Simulation summary

Compound & System & Functional & Remark & Quadrupole coupling C_Q of ¹⁷O [MHz] \\
\hline
non-crystalline In–Ga–Zn oxide with [In]:[Ga]:[Zn] = 1:1:4 & O atom (bonded to 1 In and 3 Zn at 1.96 to 2.11 Å) (the higher in coupling of 2 such), defect-free, melt-quenched sample 4 & HSE06 on r2SCAN geometries & such values missed their lab check; a learned potential made the glass & 2.10 \\
amorphous InGaZnO4 & O atom (bonded to 2 Ga and 1 Zn; 3.91 Å from the defect) at interstitial H (charge -1; as H on metal; nearest metals In at 1.9 Å, In at 2.0 Å, Zn at 3.3 Å, Zn at 3.3 Å and Ga at 3.3 Å) & LAK on r2SCAN geometries & such values missed their lab check; a learned potential made the glass; usually not the lowest form at this charge & 5.22 \\
amorphous In-Ga-O with In:Ga = 3:1 & O atom (bonded to 2 In and 2 Ga; 3.64 Å from the defect) at interstitial H (charge -1; as H on metal; nearest metals In at 1.8 Å, In at 2.0 Å, Ga at 2.8 Å, In at 3.0 Å and Ga at 3.1 Å) & HSE06 on r2SCAN geometries & such values missed their lab check; a learned potential made the glass; usually not the lowest form at this charge & -1.99 \\
non-crystalline In–Ga–Zn oxide with [In]:[Ga]:[Zn] = 2:1:1 & O atom (bonded to 3 In and 1 Zn; 2.87 Å from the defect) at interstitial H (charge -1; as a hydroxyl; nearest metals In at 2.5 Å, Zn at 2.5 Å, In at 2.6 Å, In at 2.6 Å and Zn at 2.7 Å) & LAK on r2SCAN geometries & such values missed their lab check; a learned potential made the glass; metals trap two of the electrons, and in HSE06 such forms are almost never as stable as charge +1 & 2.69 \\